Calculations on phosphorus impurity at the CSL Σ3 (112)[1-10] symmetric tilt boundary in face-centred cubic copper (one solute per 0.63 nm² of boundary area) with r2SCAN meta-GGA (remark: not checked against measurements) yield a free-surface segregation energy, ΔE_seg^FS, relative to substitutional solute in bulk Cu, for the lowest-energy site on either fracture surface (negative = segregation favored) of -1.36 eV.